{"formula": "gas-phase reaction CH3CHCCCH2 → CH2CCCH + CH3", "xc": "a collision-limit estimate on PBE0-D3(BJ) with Lindemann falloff", "remark": "not checked against measurements", "log10 of an upper bound on the rate constant in s⁻¹ (300 °C, in 100 Pa of N2)": -13.0}